{"compound": "Mo7Ge (molybdenum germanide)", "space_group": "#200", "method": "OFR2", "cell volume per atom [A^3/atom]": 15.4}
{"compound": "Sc2N (scandium nitride)", "space_group": "#164", "method": "SevenNet-l3i5 (machine-learned potential)", "cell volume per atom [A^3/atom]": 16.4}
{"compound": "N3Cl", "space_group": "Cmc21", "system": "at 4 GPa", "method": "HSE06+D3", "cell volume per atom [A^3/atom]": 14.4}
{"compound": "V2BC", "space_group": "Amm2", "method": "r²SCAN+SOC", "cell volume per atom [A^3/atom]": 8.6}